Simulation summary

With DFT-r2SCAN, we obtain for CaCeGa4 [P6/mmm] (remark: the magnetic order is undecided) a maximum magnetic moment on an individual atom of 0.95 Bohr magnetons, a saturation magnetization of 0.00 T, an absolute value of the spin polarization at EF of 0.0 % and a magnetic energy difference ΔE = E_other − EFM (lowest-energy other order) of -3 meV per magnetic atom.

Calculations on KMnRhS3 [R-3m] with DFT-r2SCAN yield an atomic volume of 20.2 Å³ per atom.